Relaxed structures from a DFT study of these cases:
- the reaction Sn(acnac)2* + F* + Hacnac(g) → Sn(acnac)3* + HF(g) (acnac = 4-iminopent-2-en-2-olate) at a top Sn atom (originally bonded to 5 O and 1 F) on fluorinated rutile SnO2(110), with 9.3 F per nm²
- the reaction Sn(acnac)3* + F* → Sn vacancy + SnF(acnac)3(g) (acnac = 4-iminopent-2-en-2-olate) at a top Sn atom (originally bonded to 5 O and 1 F) on fluorinated rutile SnO2(110), with 9.3 F per nm²
- the reaction Sn* + 4 F* → Sn vacancy + SnF4(g) at a top Sn atom (originally bonded to 5 O and 1 F) on fluorinated rutile SnO2(110), with 9.3 F per nm²
- the reaction Sn* + 4 F* + 3 Hacnac(g) → Sn vacancy + SnF(acnac)3(g) + 3 HF(g) (acnac = 4-iminopent-2-en-2-olate) at a top Sn atom (originally bonded to 5 O and 1 F) on fluorinated rutile SnO2(110), with 9.3 F per nm²
- a top Sn atom (originally bonded to 5 O and 1 F) carrying 2 acnac (the surface has 2 F fewer; acnac = 4-iminopent-2-en-2-olate) on fluorinated rutile SnO2(110), with 9.3 F per nm²
- a top Sn atom (originally bonded to 5 O and 1 F) carrying 3 acnac (the surface has 3 F fewer; acnac = 4-iminopent-2-en-2-olate) on fluorinated rutile SnO2(110), with 9.3 F per nm²

They can include metastable forms and reference structures, such as a clean host or a free molecule. Learned potentials proposed many of the starting structures, and made any amorphous part.

A slab (C15F21H24N3O87Sn48), relaxed in r2SCAN+rVV10 with the first 78 atoms held:
198
Lattice="11.7086 0 0 4.0184 10.9974 0 0 0 35" pbc="T T F"
F 2.622 1.834 6.001
F 5.241 3.667 6.001
F 7.865 5.499 6.001
F 10.487 7.33 6.001
F 13.108 9.16 6
F 4.019 10.996 6
F 7.162 0.92 6.77
F 9.783 2.751 6.77
F 12.404 4.586 6.769
F 3.317 6.419 6.77
F 5.939 8.251 6.77
F 8.559 10.085 6.769
Sn 11.705 0.003 7.896
Sn 2.618 1.837 7.897
Sn 5.239 3.67 7.898
Sn 7.86 5.502 7.898
Sn 10.481 7.336 7.897
Sn 13.102 9.168 7.897
O 9.626 0.187 8.003
O 4.697 1.655 8.011
O 12.247 2.02 8.004
O 7.318 3.487 8.01
O 3.159 3.853 8.006
O 9.939 5.321 8.011
O 5.781 5.686 8.006
O 12.56 7.154 8.012
O 8.402 7.519 8.005
O 3.473 8.987 8.01
O 11.023 9.352 8.005
O 6.094 10.82 8.011
Sn 5.851 0.004 8.1
Sn 8.472 1.837 8.101
Sn 11.093 3.67 8.098
Sn 13.714 5.503 8.1
Sn 4.627 7.336 8.1
Sn 7.248 9.169 8.099
O 7.161 0.921 9.353
O 9.782 2.755 9.352
O 12.402 4.587 9.352
O 3.316 6.42 9.352
O 5.937 8.254 9.352
O 8.558 10.087 9.352
O 11.704 0.006 9.982
O 2.617 1.838 9.983
O 5.239 3.671 9.983
O 7.86 5.503 9.983
O 10.481 7.336 9.983
O 13.102 9.17 9.983
Sn 1.308 0.92 11.277
Sn 3.929 2.753 11.277
Sn 6.55 4.586 11.278
Sn 9.171 6.419 11.278
Sn 11.792 8.252 11.277
Sn 14.413 10.085 11.277
O 9.217 0.772 11.363
Sn 7.162 0.921 11.416
O 5.106 1.071 11.364
O 11.839 2.604 11.364
Sn 9.783 2.753 11.415
O 7.727 2.903 11.363
O 2.751 4.437 11.364
Sn 12.404 4.586 11.414
O 10.348 4.736 11.364
O 5.373 6.27 11.362
Sn 3.317 6.42 11.415
O 12.969 6.569 11.362
O 7.994 8.103 11.363
Sn 5.938 8.252 11.415
O 3.882 8.402 11.363
O 10.614 9.936 11.362
Sn 8.559 10.085 11.415
O 6.503 10.235 11.362
O 11.706 0.004 12.594
O 2.618 1.837 12.595
O 5.239 3.671 12.595
O 7.86 5.504 12.595
O 10.482 7.336 12.595
O 13.102 9.169 12.594
O 7.154 0.919 13.406
O 9.773 2.719 13.462
O 12.414 4.568 13.46
O 3.323 6.406 13.454
O 5.942 8.267 13.451
O 8.581 10.108 13.467
Sn 2.607 1.846 14.636
Sn 5.259 3.665 14.64
Sn 7.871 5.503 14.646
Sn 10.485 7.331 14.616
Sn 13.086 9.166 14.644
Sn 4.022 10.985 14.636
O 9.672 0.132 14.723
O 4.65 1.705 14.711
O 12.253 1.977 14.706
O 7.305 3.542 14.672
Sn 11.071 3.658 14.749
O 3.193 3.828 14.73
O 9.917 5.342 14.653
O 5.816 5.662 14.72
O 12.553 7.172 14.679
Sn 4.633 7.336 14.747
O 8.421 7.482 14.695
O 3.443 9.006 14.718
O 11.046 9.304 14.664
O 6.074 10.855 14.696
Sn 5.892 0.039 14.813
Sn 8.43 1.798 14.772
Sn 13.715 5.496 14.78
Sn 7.279 9.187 14.754
O 7.168 0.942 16.027
O 5.943 8.279 16.037
O 9.726 2.77 16.068
O 12.38 4.557 16.073
O 3.339 6.419 16.066
O 8.577 10.106 16.086
O 10.5 7.29 16.638
O 2.557 1.854 16.709
O 5.322 3.679 16.723
O 13.042 9.116 16.738
O 4.032 10.985 16.735
O 7.946 5.464 16.756
Sn 3.953 2.733 17.908
Sn 14.351 10.102 17.92
Sn 1.285 0.935 17.992
O 2.795 4.379 18.042
Sn 6.59 4.623 17.983
Sn 9.237 6.478 18.036
Sn 11.793 8.1 17.983
Sn 9.723 2.664 18.089
Sn 12.398 4.542 18.142
O 5.428 6.287 18.054
Sn 3.358 6.398 18.136
O 13.023 6.507 18.051
O 8.027 8.176 18.056
Sn 5.978 8.277 18.075
O 3.86 8.463 18.079
F 10.619 9.822 18.102
Sn 8.56 10.218 18.147
O 6.476 10.297 18.1
O 11.805 2.547 18.155
O 10.298 4.661 18.17
O 9.331 0.736 18.268
O 4.998 1.141 18.266
O 7.733 3.055 18.693
F 2.541 1.913 19.33
F 5.175 3.846 19.272
F 7.785 5.749 19.305
O 10.545 7.291 19.281
F 13.103 9.105 19.299
H 4.655 10.003 19.743
N 4.204 10.924 19.682
H 11.813 10.76 19.825
F 5.834 8.42 20.023
F 12.521 4.47 20.074
F 3.399 6.421 20.065
F 8.681 10.139 20.105
O 9.695 2.612 20.289
N 7.76 0.258 20.707
Sn 7.501 2.334 20.654
H 5.097 1.058 20.835
H 10.65 8.829 20.803
C 0.186 0.397 20.953
N 5.499 1.936 21.167
C 10.647 2.679 21.19
O 7.207 4.258 21.264
H 10.52 4.768 21.381
H 6.163 6.756 21.418
H 12.276 8.555 21.414
C 11.546 1.659 21.468
H 2.615 2.866 21.644
C 11.327 9.053 21.626
H 5.817 10.186 21.68
C 11.537 10.52 21.781
H 3.191 1.209 21.909
C 4.718 2.719 21.877
H 4.239 9.488 21.891
C 10.63 3.903 22.035
C 6.212 4.715 21.965
C 4.786 10.434 21.951
C 3.332 2.25 22.195
C 5.083 4.003 22.324
C 6.346 6.156 22.316
H 12.054 1.844 22.408
H 10.918 8.628 22.541
H 11.542 4.006 22.617
H 7.366 6.369 22.642
O 8.136 2.259 22.66
H 9.759 3.867 22.694
H 4.331 4.546 22.88
H 4.74 10.817 22.967
C 7.478 0.034 23.097
H 5.629 6.453 23.079
H 3.131 2.374 23.261
C 7.824 1.313 23.479
H 11.256 10.326 23.879
C 7.881 1.702 24.923
H 8.86 2.132 25.143
H 7.141 2.484 25.107
H 7.694 0.861 25.587

A slab (C15F21H24N3O87Sn48), relaxed in r2SCAN+rVV10 with the first 78 atoms held:
198
Lattice="11.7086 0 0 4.0184 10.9974 0 0 0 35" pbc="T T F"
F 2.622 1.834 6.001
F 5.241 3.667 6.001
F 7.865 5.499 6.001
F 10.487 7.33 6.001
F 13.108 9.16 6
F 4.019 10.996 6
F 7.162 0.92 6.77
F 9.783 2.751 6.77
F 12.404 4.586 6.769
F 3.317 6.419 6.77
F 5.939 8.251 6.77
F 8.559 10.085 6.769
Sn 11.705 0.003 7.896
Sn 2.618 1.837 7.897
Sn 5.239 3.67 7.898
Sn 7.86 5.502 7.898
Sn 10.481 7.336 7.897
Sn 13.102 9.168 7.897
O 9.626 0.187 8.003
O 4.697 1.655 8.011
O 12.247 2.02 8.004
O 7.318 3.487 8.01
O 3.159 3.853 8.006
O 9.939 5.321 8.011
O 5.781 5.686 8.006
O 12.56 7.154 8.012
O 8.402 7.519 8.005
O 3.473 8.987 8.01
O 11.023 9.352 8.005
O 6.094 10.82 8.011
Sn 5.851 0.004 8.1
Sn 8.472 1.837 8.101
Sn 11.093 3.67 8.098
Sn 13.714 5.503 8.1
Sn 4.627 7.336 8.1
Sn 7.248 9.169 8.099
O 7.161 0.921 9.353
O 9.782 2.755 9.352
O 12.402 4.587 9.352
O 3.316 6.42 9.352
O 5.937 8.254 9.352
O 8.558 10.087 9.352
O 11.704 0.006 9.982
O 2.617 1.838 9.983
O 5.239 3.671 9.983
O 7.86 5.503 9.983
O 10.481 7.336 9.983
O 13.102 9.17 9.983
Sn 1.308 0.92 11.277
Sn 3.929 2.753 11.277
Sn 6.55 4.586 11.278
Sn 9.171 6.419 11.278
Sn 11.792 8.252 11.277
Sn 14.413 10.085 11.277
O 9.217 0.772 11.363
Sn 7.162 0.921 11.416
O 5.106 1.071 11.364
O 11.839 2.604 11.364
Sn 9.783 2.753 11.415
O 7.727 2.903 11.363
O 2.751 4.437 11.364
Sn 12.404 4.586 11.414
O 10.348 4.736 11.364
O 5.373 6.27 11.362
Sn 3.317 6.42 11.415
O 12.969 6.569 11.362
O 7.994 8.103 11.363
Sn 5.938 8.252 11.415
O 3.882 8.402 11.363
O 10.614 9.936 11.362
Sn 8.559 10.085 11.415
O 6.503 10.235 11.362
O 11.706 0.004 12.594
O 2.618 1.837 12.595
O 5.239 3.671 12.595
O 7.86 5.504 12.595
O 10.482 7.336 12.595
O 13.102 9.169 12.594
O 7.167 0.975 13.399
O 8.554 10.125 13.441
O 9.759 2.743 13.48
O 12.386 4.583 13.463
O 3.309 6.426 13.459
O 5.907 8.268 13.451
Sn 11.683 0.005 14.632
Sn 2.615 1.851 14.628
Sn 7.861 5.537 14.649
Sn 10.485 7.34 14.618
O 8.422 7.515 14.626
O 11.045 9.313 14.613
Sn 5.909 0.048 14.723
O 9.648 0.148 14.671
O 4.656 1.702 14.689
O 12.268 1.98 14.717
O 7.298 3.568 14.743
Sn 5.243 3.672 14.65
O 3.179 3.83 14.682
O 9.912 5.352 14.706
O 5.8 5.667 14.711
O 12.551 7.19 14.731
O 3.434 9.015 14.749
Sn 7.245 9.182 14.713
Sn 13.08 9.186 14.657
O 6.054 10.859 14.73
Sn 8.426 1.827 14.828
Sn 11.064 3.653 14.782
Sn 13.704 5.496 14.773
Sn 4.618 7.338 14.777
O 7.152 0.884 16.018
O 8.586 10.112 15.986
O 9.797 2.671 16.118
O 12.403 4.537 16.077
O 3.333 6.393 16.072
O 5.96 8.272 16.061
O 10.452 7.414 16.644
O 11.606 0.045 16.726
O 2.628 1.857 16.712
O 5.214 3.679 16.728
O 7.88 5.688 16.728
O 13.007 9.247 16.779
Sn 1.264 0.972 17.901
Sn 6.596 4.626 17.911
Sn 8.518 10.233 17.948
Sn 3.959 2.724 18.012
Sn 9.227 6.524 18.037
O 13.002 6.52 18.017
Sn 11.782 8.14 18.003
Sn 14.397 10.072 18.02
O 6.47 10.322 18.017
O 7.711 3.064 18.132
O 2.776 4.362 18.101
O 10.319 4.758 18.081
O 5.419 6.281 18.083
Sn 3.344 6.37 18.14
Sn 5.937 8.3 18.132
O 3.852 8.421 18.059
O 11.753 2.559 18.181
Sn 9.64 2.782 18.186
Sn 12.383 4.554 18.154
O 8.03 8.263 18.171
F 10.517 9.855 18.203
O 4.876 1.047 18.549
O 9.552 0.74 18.857
F 2.432 1.91 19.332
F 5.225 3.772 19.296
F 7.816 5.696 19.314
O 10.527 7.342 19.298
F 13.12 9.018 19.289
F 4.275 10.856 19.291
F 12.46 4.448 20.09
F 3.342 6.422 20.067
F 5.923 8.418 20.066
O 9.56 3.016 20.3
H 6.68 0.886 20.598
H 11.727 2.137 20.682
H 10.304 5.588 20.669
N 7.395 1.571 20.808
Sn 9.333 0.686 21.009
C 9.072 3.892 21.159
H 3.85 10.083 21.189
H 4.924 2.023 21.317
N 14.568 9.948 21.348
O 11.824 10.166 21.254
N 11.271 1.604 21.418
C 6.977 2.634 21.436
H 10.055 8.159 21.407
C 9.932 5.04 21.535
C 7.846 3.706 21.747
H 5.152 3.713 21.82
H 4.52 7.994 21.753
C 5.552 2.703 21.893
H 1.668 3.022 21.873
H 10.827 4.655 22.033
C 11.845 9.11 21.984
C 14.297 8.863 22.055
H 9.401 5.718 22.199
H 2.295 1.428 22.286
C 10.499 8.556 22.325
H 7.484 4.475 22.416
C 13 8.473 22.411
C 3.751 8.045 22.525
C 11.906 1.622 22.56
C 1.582 2.202 22.588
H 9.856 9.358 22.694
H 3.439 7.034 22.779
H 5.521 2.394 22.943
H 12.895 7.57 22.994
O 9.066 0.959 23.066
H 10.56 7.759 23.063
H 4.178 8.521 23.414
H 1.852 2.546 23.585
C 11.342 1.123 23.76
C 9.998 0.871 23.962
H 11.99 1.071 24.624
C 9.489 0.512 25.324
H 13.026 10.53 25.273
H 8.723 1.23 25.622
H 10.28 0.491 26.07

A slab (C15F21H24N3O87Sn48), relaxed in r2SCAN+rVV10 with the first 78 atoms held:
198
Lattice="11.7086 0 0 4.0184 10.9974 0 0 0 35" pbc="T T F"
F 2.622 1.834 6.001
F 5.241 3.667 6.001
F 7.865 5.499 6.001
F 10.487 7.33 6.001
F 13.108 9.16 6
F 4.019 10.996 6
F 7.162 0.92 6.77
F 9.783 2.751 6.77
F 12.404 4.586 6.769
F 3.317 6.419 6.77
F 5.939 8.251 6.77
F 8.559 10.085 6.769
Sn 11.705 0.003 7.896
Sn 2.618 1.837 7.897
Sn 5.239 3.67 7.898
Sn 7.86 5.502 7.898
Sn 10.481 7.336 7.897
Sn 13.102 9.168 7.897
O 9.626 0.187 8.003
O 4.697 1.655 8.011
O 12.247 2.02 8.004
O 7.318 3.487 8.01
O 3.159 3.853 8.006
O 9.939 5.321 8.011
O 5.781 5.686 8.006
O 12.56 7.154 8.012
O 8.402 7.519 8.005
O 3.473 8.987 8.01
O 11.023 9.352 8.005
O 6.094 10.82 8.011
Sn 5.851 0.004 8.1
Sn 8.472 1.837 8.101
Sn 11.093 3.67 8.098
Sn 13.714 5.503 8.1
Sn 4.627 7.336 8.1
Sn 7.248 9.169 8.099
O 7.161 0.921 9.353
O 9.782 2.755 9.352
O 12.402 4.587 9.352
O 3.316 6.42 9.352
O 5.937 8.254 9.352
O 8.558 10.087 9.352
O 11.704 0.006 9.982
O 2.617 1.838 9.983
O 5.239 3.671 9.983
O 7.86 5.503 9.983
O 10.481 7.336 9.983
O 13.102 9.17 9.983
Sn 1.308 0.92 11.277
Sn 3.929 2.753 11.277
Sn 6.55 4.586 11.278
Sn 9.171 6.419 11.278
Sn 11.792 8.252 11.277
Sn 14.413 10.085 11.277
O 9.217 0.772 11.363
Sn 7.162 0.921 11.416
O 5.106 1.071 11.364
O 11.839 2.604 11.364
Sn 9.783 2.753 11.415
O 7.727 2.903 11.363
O 2.751 4.437 11.364
Sn 12.404 4.586 11.414
O 10.348 4.736 11.364
O 5.373 6.27 11.362
Sn 3.317 6.42 11.415
O 12.969 6.569 11.362
O 7.994 8.103 11.363
Sn 5.938 8.252 11.415
O 3.882 8.402 11.363
O 10.614 9.936 11.362
Sn 8.559 10.085 11.415
O 6.503 10.235 11.362
O 11.706 0.004 12.594
O 2.618 1.837 12.595
O 5.239 3.671 12.595
O 7.86 5.504 12.595
O 10.482 7.336 12.595
O 13.102 9.169 12.594
O 7.155 0.919 13.405
O 9.777 2.722 13.466
O 12.415 4.558 13.46
O 3.336 6.396 13.456
O 5.947 8.253 13.459
O 8.578 10.098 13.47
Sn 2.613 1.841 14.628
Sn 5.26 3.656 14.632
O 9.925 5.341 14.646
Sn 7.878 5.509 14.635
Sn 10.491 7.331 14.622
Sn 13.09 9.163 14.648
Sn 4.018 10.98 14.628
O 9.666 0.129 14.711
O 4.654 1.701 14.687
O 12.26 1.977 14.72
O 7.308 3.546 14.684
O 3.197 3.823 14.735
O 12.556 7.17 14.666
O 8.427 7.486 14.697
O 3.441 8.998 14.702
O 11.05 9.304 14.681
O 6.073 10.854 14.691
Sn 5.891 0.036 14.809
Sn 8.433 1.796 14.773
Sn 11.076 3.657 14.763
Sn 2.005 5.491 14.768
O 5.816 5.652 14.753
Sn 4.635 7.334 14.765
Sn 7.272 9.182 14.775
O 7.154 0.962 16.025
O 9.731 2.761 16.075
O 12.397 4.561 16.086
O 3.315 6.409 16.067
O 5.922 8.288 16.065
O 8.561 10.135 16.087
O 10.528 7.272 16.645
O 2.601 1.828 16.702
O 5.32 3.618 16.728
O 7.969 5.485 16.732
O 13.073 9.1 16.747
O 4.026 10.958 16.699
Sn 1.303 0.892 17.929
Sn 3.96 2.696 17.943
Sn 6.588 4.636 17.895
O 5.39 6.249 17.992
Sn 9.237 6.485 18.039
Sn 11.791 8.142 17.994
O 8.018 8.155 17.976
F 10.612 9.839 18.033
Sn 14.379 10.083 17.953
O 11.853 2.535 18.142
Sn 9.777 2.627 18.097
O 2.789 4.344 18.104
O 10.328 4.662 18.115
Sn 3.348 6.384 18.126
O 13.018 6.513 18.127
Sn 5.961 8.264 18.139
O 3.85 8.413 18.123
O 6.474 10.271 18.143
Sn 12.372 4.558 18.166
Sn 8.56 10.182 18.151
O 9.348 0.73 18.264
O 4.964 1.107 18.378
O 7.936 3.364 18.792
F 2.477 1.892 19.343
F 5.266 3.759 19.297
F 7.639 5.859 19.28
O 10.529 7.343 19.275
F 13.092 9.12 19.324
F 4.102 10.91 19.308
F 3.448 6.247 20.076
F 5.95 8.129 20.072
F 8.658 9.915 20.076
H 1.812 3.857 20.323
N 12.657 4.391 20.302
O 9.924 2.481 20.444
H 6.36 1.405 20.649
O 9.605 5.007 20.722
H 5.87 5.031 20.833
H 12.339 1.769 20.869
Sn 8.161 3.527 20.863
N 7.317 1.573 20.955
H 10.297 10.202 21.095
C 10.259 1.457 21.229
C 7.964 0.514 21.374
C 12.52 5.053 21.435
H 9.502 7.908 21.402
H 11.856 9.38 21.364
N 6.526 4.676 21.52
C 10.122 5.902 21.5
C 11.245 10.242 21.631
C 9.358 0.534 21.667
C 11.679 1.446 21.669
H 8.202 6.817 21.809
C 11.458 5.881 21.859
H 0.277 0.468 22.033
H 4.705 6.367 21.965
C 9.253 7.021 21.991
H 2.674 4.189 22.125
H 13.764 10.694 22.233
C 1.961 4.964 22.407
H 2.49 5.919 22.383
H 11.773 2.181 22.478
H 11.731 6.588 22.636
C 6.406 5.263 22.695
H 11.037 10.183 22.706
C 5.393 6.356 22.811
H 5.925 7.313 22.795
O 8.689 3.368 22.875
H 9.421 7.242 23.046
H 13.316 4.79 23.423
C 7.202 4.966 23.819
H 4.851 6.288 23.755
C 8.271 4.089 23.86
H 6.984 5.522 24.72
H 10.093 4.252 24.923
C 9.069 3.92 25.114
H 9.12 2.86 25.369
H 8.656 4.48 25.949

A slab (C15F21H24N3O87Sn48), relaxed in r2SCAN+rVV10 with the first 78 atoms held:
198
Lattice="11.7086 0 0 4.0184 10.9974 0 0 0 35" pbc="T T F"
F 2.622 1.834 6.001
F 5.241 3.667 6.001
F 7.865 5.499 6.001
F 10.487 7.33 6.001
F 13.108 9.16 6
F 4.019 10.996 6
F 7.162 0.92 6.77
F 9.783 2.751 6.77
F 12.404 4.586 6.769
F 3.317 6.419 6.77
F 5.939 8.251 6.77
F 8.559 10.085 6.769
Sn 11.705 0.003 7.896
Sn 2.618 1.837 7.897
Sn 5.239 3.67 7.898
Sn 7.86 5.502 7.898
Sn 10.481 7.336 7.897
Sn 13.102 9.168 7.897
O 9.626 0.187 8.003
O 4.697 1.655 8.011
O 12.247 2.02 8.004
O 7.318 3.487 8.01
O 3.159 3.853 8.006
O 9.939 5.321 8.011
O 5.781 5.686 8.006
O 12.56 7.154 8.012
O 8.402 7.519 8.005
O 3.473 8.987 8.01
O 11.023 9.352 8.005
O 6.094 10.82 8.011
Sn 5.851 0.004 8.1
Sn 8.472 1.837 8.101
Sn 11.093 3.67 8.098
Sn 13.714 5.503 8.1
Sn 4.627 7.336 8.1
Sn 7.248 9.169 8.099
O 7.161 0.921 9.353
O 9.782 2.755 9.352
O 12.402 4.587 9.352
O 3.316 6.42 9.352
O 5.937 8.254 9.352
O 8.558 10.087 9.352
O 11.704 0.006 9.982
O 2.617 1.838 9.983
O 5.239 3.671 9.983
O 7.86 5.503 9.983
O 10.481 7.336 9.983
O 13.102 9.17 9.983
Sn 1.308 0.92 11.277
Sn 3.929 2.753 11.277
Sn 6.55 4.586 11.278
Sn 9.171 6.419 11.278
Sn 11.792 8.252 11.277
Sn 14.413 10.085 11.277
O 9.217 0.772 11.363
Sn 7.162 0.921 11.416
O 5.106 1.071 11.364
O 11.839 2.604 11.364
Sn 9.783 2.753 11.415
O 7.727 2.903 11.363
O 2.751 4.437 11.364
Sn 12.404 4.586 11.414
O 10.348 4.736 11.364
O 5.373 6.27 11.362
Sn 3.317 6.42 11.415
O 12.969 6.569 11.362
O 7.994 8.103 11.363
Sn 5.938 8.252 11.415
O 3.882 8.402 11.363
O 10.614 9.936 11.362
Sn 8.559 10.085 11.415
O 6.503 10.235 11.362
O 11.706 0.004 12.594
O 2.618 1.837 12.595
O 5.239 3.671 12.595
O 7.86 5.504 12.595
O 10.482 7.336 12.595
O 13.102 9.169 12.594
O 7.155 0.92 13.405
O 9.776 2.721 13.466
O 12.414 4.559 13.46
O 3.336 6.396 13.455
O 5.948 8.253 13.459
O 8.578 10.098 13.47
Sn 2.613 1.841 14.629
Sn 5.26 3.655 14.631
O 9.925 5.341 14.648
Sn 7.877 5.509 14.635
Sn 10.492 7.331 14.621
Sn 13.09 9.163 14.649
Sn 4.018 10.98 14.628
O 9.666 0.129 14.711
O 4.653 1.701 14.685
O 12.259 1.976 14.721
O 7.308 3.546 14.684
O 3.196 3.823 14.733
O 12.557 7.17 14.665
O 8.428 7.486 14.697
O 3.441 8.998 14.702
O 11.05 9.305 14.679
O 6.072 10.854 14.692
Sn 5.891 0.036 14.809
Sn 8.433 1.796 14.773
Sn 11.075 3.657 14.762
Sn 2.006 5.491 14.766
O 5.815 5.651 14.752
Sn 4.634 7.334 14.764
Sn 7.273 9.182 14.776
O 7.153 0.962 16.026
O 9.731 2.76 16.076
O 12.399 4.559 16.083
O 3.315 6.409 16.067
O 5.921 8.286 16.064
O 8.56 10.136 16.088
O 10.535 7.277 16.643
O 2.603 1.829 16.705
O 5.319 3.613 16.725
O 7.966 5.487 16.729
O 4.024 10.959 16.699
O 13.071 9.101 16.751
Sn 1.302 0.892 17.929
Sn 3.963 2.696 17.95
Sn 6.586 4.63 17.889
O 5.392 6.244 17.999
Sn 9.243 6.488 18.028
Sn 11.789 8.146 18.004
O 8.016 8.153 17.966
F 10.61 9.844 18.038
Sn 14.377 10.084 17.956
O 11.852 2.535 18.143
Sn 9.776 2.628 18.099
O 2.791 4.345 18.101
O 10.331 4.664 18.106
Sn 3.347 6.384 18.128
O 13.015 6.514 18.127
Sn 5.961 8.262 18.137
O 3.852 8.414 18.125
O 6.469 10.268 18.142
Sn 12.373 4.558 18.157
Sn 8.557 10.18 18.153
O 9.348 0.732 18.27
O 4.962 1.104 18.386
O 7.941 3.376 18.79
F 2.474 1.892 19.345
F 5.271 3.757 19.296
F 7.661 5.859 19.277
O 10.517 7.351 19.278
F 13.091 9.124 19.33
F 4.1 10.91 19.309
F 3.432 6.262 20.077
F 5.962 8.092 20.069
F 8.615 9.902 20.076
H 1.804 3.811 20.308
N 12.671 4.38 20.288
O 9.905 2.496 20.449
H 6.319 1.509 20.659
O 9.663 5.013 20.727
H 6.099 5.394 20.778
H 12.302 1.74 20.876
Sn 8.17 3.599 20.86
N 7.275 1.661 20.975
C 10.217 1.473 21.242
H 10.185 10.316 21.154
H 11.737 9.461 21.295
C 7.9 0.587 21.391
C 12.567 5.063 21.407
H 8.656 7.376 21.352
N 6.578 4.833 21.476
C 10.176 5.9 21.522
C 11.162 10.323 21.635
C 9.294 0.576 21.689
C 11.638 1.432 21.678
C 11.523 5.921 21.825
H 0.218 0.449 22.043
H 2.814 4.342 21.994
H 4.601 6.354 21.996
C 9.259 6.91 22.136
H 13.679 10.73 22.259
C 1.985 4.922 22.397
H 11.748 2.166 22.486
H 2.359 5.916 22.643
H 11.809 6.632 22.592
C 6.26 5.18 22.705
H 9.813 7.689 22.657
H 11.026 10.219 22.718
H 8.581 6.426 22.845
O 8.65 3.423 22.888
C 5.273 6.293 22.853
H 5.833 7.234 22.88
H 13.332 4.463 23.32
H 4.713 6.201 23.783
C 7.983 3.841 23.909
C 6.848 4.633 23.865
H 6.434 4.952 24.811
H 8.703 2.356 25.243
C 8.578 3.44 25.223
H 9.575 3.878 25.308
H 7.972 3.758 26.068
